Relaxed structures from a DFT study of the aqueous cleavage of the Si-N bond of Si(CH3)(NH2)2-NHSiH3 (a cluster model of SiCN) by water (helped by NH3); 3 further explicit waters

They can include metastable forms and fragments. Learned potentials proposed many of the starting structures.

The reactants' complex (1 C, 22 H, 4 N, 4 O and 2 Si atoms, singlet), relaxed in B3LYP-D4 in a continuum of water:
33
pbc="F F F"
C -0.846 0.186 -3.175
Si 0.212 0.065 -1.647
N 1.666 -0.873 -1.873
N 0.811 1.604 -1.087
N -0.747 -0.66 -0.415
Si -2.353 -1.29 -0.457
O 2.176 1.431 1.402
N -1.924 1.735 1.776
O 2.798 -1.2 0.703
O 0.667 -2.068 2.179
O 0.182 0.551 3.127
H -0.269 0.641 -3.996
H -1.736 0.813 -2.999
H -1.186 -0.807 -3.513
H 2.409 -0.425 -2.413
H 1.524 -1.809 -2.259
H 0.09 2.306 -0.909
H 1.526 2.04 -1.672
H 0.959 -2.664 2.885
H -2.493 -2.476 -1.346
H -3.325 -0.276 -0.943
H -2.723 -1.691 0.922
H -0.27 -0.823 0.474
H 1.482 1.182 2.059
H -2.063 2.715 2.033
H -1.685 1.718 0.782
H -2.834 1.277 1.869
H 2.432 -1.151 -0.222
H 2.721 -0.267 1.014
H 1.682 1.514 0.543
H 1.487 -1.847 1.663
H 0.246 -0.386 2.837
H -0.615 0.935 2.655

The products' complex (1 C, 22 H, 4 N, 4 O and 2 Si atoms, singlet), relaxed in B3LYP-D4 in a continuum of water:
33
pbc="F F F"
C 2.501 -0.555 -2.077
Si 1.03 -0.335 -0.93
N -0.092 0.4 -2.507
N 1.984 -1.254 0.584
N -0.129 -0.036 2.539
Si -1.735 -0.617 2.762
O -0.05 -1.631 -0.821
N -3.324 0.176 -0.719
O 2.655 1.985 1.478
O 0.803 1.01 -0.086
O -1.538 2.28 -0.072
H 2.534 0.213 -2.866
H 2.446 -1.538 -2.575
H 3.456 -0.515 -1.53
H 0.317 1.283 -2.826
H -0.143 -0.214 -3.326
H 2.849 -0.769 0.833
H 2.226 -2.231 0.394
H 0.104 0.448 1.66
H -2.07 -1.545 1.655
H -1.789 -1.348 4.055
H -2.805 0.423 2.799
H -1.055 0.616 -2.231
H 0.313 0.442 3.324
H -3.708 0.197 -1.666
H -4.123 0.163 -0.081
H -2.852 -0.724 -0.612
H 1.939 1.59 0.881
H 2.517 1.566 2.339
H 1.382 -1.233 1.419
H -0.649 1.821 -0.084
H -0.816 -1.627 -1.41
H -2.181 1.56 -0.303

An intermediate (1 C, 22 H, 4 N, 4 O and 2 Si atoms, singlet), relaxed in B3LYP-D4 in a continuum of water:
33
pbc="F F F"
C -3.049 -1.107 -0.034
Si -1.265 -0.506 -0.15
N -0.332 -0.893 -1.592
N -0.694 -2.433 0.524
N -0.449 0.094 1.274
Si -0.592 1.686 1.912
O 2.319 -2.345 1.136
N 2.799 1.982 -0.228
O 0.213 2.65 -1.997
O 2.415 -0.656 -0.973
O -1.595 1.163 -0.65
H -3.326 -1.27 1.022
H -3.77 -0.392 -0.459
H -3.18 -2.069 -0.556
H 2.586 0.288 -0.68
H -0.508 -0.293 -2.397
H 2.319 -1.807 1.941
H -1.16 -2.66 1.406
H 0.082 -0.55 1.856
H 0.075 1.665 3.247
H 0.076 2.754 1.125
H -1.997 2.121 2.138
H -0.294 -1.861 -1.907
H 3.654 2.433 -0.558
H 2.725 2.184 0.771
H 2.011 2.448 -0.689
H -0.953 -3.173 -0.134
H 2.404 -1.688 0.392
H 0.606 2.049 -2.646
H 0.319 -2.516 0.695
H 1.448 -0.681 -1.209
H -2.45 1.292 -1.082
H -0.437 2.087 -1.498

An intermediate (1 C, 22 H, 4 N, 4 O and 2 Si atoms, singlet), relaxed in B3LYP-D4 in a continuum of water:
33
pbc="F F F"
C -1.949 1.252 1.515
Si -0.722 0.469 0.328
N 0.17 2.221 0.022
N -1.069 0.385 -1.377
N -1.462 -1.385 0.548
Si -1.106 -2.193 2.102
O 1.501 -0.166 -2.653
N -0.146 -2.975 -1.474
O 3.088 1.077 0.999
O 0.679 -0.176 0.957
O 2.593 1.866 -1.363
H -1.437 1.563 2.441
H -2.382 2.16 1.062
H -2.781 0.59 1.798
H -0.457 2.902 -0.418
H 0.46 2.644 0.908
H -1.736 -0.302 -1.723
H -1.18 1.252 -1.9
H -2.471 -1.372 0.362
H -1.058 -1.202 3.195
H 0.171 -2.92 1.971
H -2.199 -3.159 2.372
H 0.601 -0.094 -2.262
H 1.982 0.612 -2.234
H 0.669 -2.431 -1.767
H -1.034 -1.982 -0.216
H -0.705 -3.137 -2.315
H 3.138 1.847 1.584
H 2.983 1.461 0.042
H 0.197 -3.889 -1.171
H 1.52 0.344 1.013
H 1.037 2.164 -0.572
H 3.107 2.576 -1.772

An intermediate (1 C, 22 H, 4 N, 4 O and 2 Si atoms, singlet), relaxed in B3LYP-D4 in a continuum of water:
33
pbc="F F F"
C -1.054 1.472 1.055
Si 0.075 0.606 -0.178
N 0.889 2.436 -0.676
N -0.448 0.471 -1.853
N -0.767 -1.228 0.151
Si -0.154 -1.995 1.638
O 1.49 -1.128 -3.216
N -3.672 -0.863 0.154
O 2.959 -1.674 -0.898
O 1.516 0.076 0.309
O 2.714 1.314 2.257
H -0.461 2.098 1.743
H -1.747 2.142 0.519
H -1.661 0.789 1.667
H 0.222 3.148 -0.991
H 1.375 2.823 0.137
H -1.272 -0.098 -2.042
H -0.518 1.324 -2.406
H -1.816 -1.151 0.15
H 1.102 -2.711 1.35
H -1.17 -2.978 2.095
H 0.018 -0.98 2.695
H 0.815 -0.552 -2.774
H 2.085 -1.382 -2.473
H -4.243 -1.602 -0.263
H -0.531 -1.822 -0.652
H -3.881 -0.005 -0.362
H 3.853 -1.304 -0.924
H 2.229 0.835 1.504
H -4.023 -0.724 1.104
H 2.394 -0.979 -0.402
H 1.594 2.338 -1.412
H 2.088 1.307 2.995

An intermediate (1 C, 22 H, 4 N, 4 O and 2 Si atoms, singlet), relaxed in B3LYP-D4 in a continuum of water:
33
pbc="F F F"
C -1.662 2.448 0.985
Si -0.831 0.919 0.218
N -1.553 -0.676 0.546
N -1.773 1.007 -1.414
N 0.694 1.116 -0.647
Si 2.214 1.499 0.048
O 2.223 -2.583 -0.464
N 1.418 -1.699 2.123
O -0.349 -2.477 -1.19
O 0.279 0.66 1.722
O -0.911 -0.719 -3.236
H -1.391 3.344 0.399
H -2.76 2.353 0.923
H -1.401 2.651 2.036
H -2.49 -0.832 0.175
H -1.529 -0.991 1.514
H -2.782 0.9 -1.285
H -1.664 1.927 -1.849
H 0.647 1.175 -1.662
H 2.216 2.669 0.97
H 3.111 1.876 -1.09
H 2.921 0.392 0.747
H 1.291 -2.531 -0.82
H 2.704 -1.867 -0.906
H 2.198 -1.619 2.782
H 1.778 -2.037 1.202
H 0.747 -2.38 2.491
H -0.512 -1.968 -2.021
H -0.744 -1.87 -0.492
H 0.94 -0.736 1.994
H -0.078 1.046 2.532
H -1.666 -0.953 -3.796
H -1.285 -0.04 -2.535
